DFT results

a-InGaZnO4 model prepared by cooling at 270 K/ps, Zn atom (bonded to 4 O; 3.76 Å from the defect) at interstitial H (charge -1; as H on metal; nearest metals Zn at 1.6 Å, In at 2.1 Å, Ga at 2.3 Å, Ga at 2.9 Å and Ga at 3.0 Å) | HSE06 on r2SCAN geometries (remark: such values missed their lab check; a learned potential made the glass; usually not the lowest form at this charge) | quadrupole coupling C_Q of ⁶⁷Zn 15.9 MHz
amorphous SiO2 with a surface OH density of 4.1 nm⁻², band of the bend of OH bonded to Si (mixed with the Si-O stretch of OH bonded to Si; the 3rd highest in wavenumber of 3 such; 2 modes per cell) at the reacting site before the step O-H* + SiH3(NiPr2) → O-SiH3* + HNiPr2, cell area 1.5 nm² | r2SCAN+rVV10 (remark: not checked against measurements; one small patch, and a learned potential made the glass; less sure, as it couples to atoms that were held) | infrared intensity (per cell, field normal to the surface) 78 km/mol
unmodified (001) face of monoclinic-phase HfO2, etch step CCl4(g) → CCl3 (near the surface, with no covalent bond to it) + Cl (on 2 Hf), where the CCl3 is held as a cation (CCl4 breaking its C-Cl bond), 1.06 nm² surface cell | HSE06-D3(BJ)//r2SCAN+rVV10 (remark: not checked against measurements; the surface is metastable, as it has a lower form) | activation barrier (from the adsorbed state) 0.78 eV | transition-state energy (relative to the separated reactants) 0.10 eV | overall barrier (largest rise from any state to a later one) 0.78 eV
Si-I, Ag at a substitutional site neighboring a H interstitial (Ag_{Si}–H_{i}), charge +1, spin 1/2, about C1 symmetry, nucleus: Si with 3 Si at 2.31 to 2.38 Å and 1 Ag at 2.40 Å, 4.16 Å from the atom with the most spin | HSE06 (remark: the isotropic part lacks core polarization) | isotropic ²⁹Si hyperfine coupling a -21.9 MHz | axial ²⁹Si hyperfine coupling b (A∥ = a + 2b) -12.3 MHz